## Al2NbSc [P4/mmm, #123]
r2SCAN results
electrons per atom (filled shells, Sc 3d): 1.9
band centre from the Fermi level (filled shells, Sc 3d): -1.72 eV
electrons per atom (filled shells, Nb 4d): 4.5
band centre from the Fermi level (filled shells, Nb 4d): -1.81 eV
electrons per atom (filled shells, Al 3p): 2.2
band centre from the Fermi level (filled shells, Al 3p): -2.93 eV